Calculations on Ru grain-boundary diffusion in fcc Ir along the Σ5 (310)[001] symmetric tilt boundary with PBEsol (remark: the same calculation in r2SCAN missed its lab check; not relaxed in its magnetic state) yield a ΔE_seg (reference: most stable solute site in bulk Ir, negative = segregation favored) of -0.06 eV.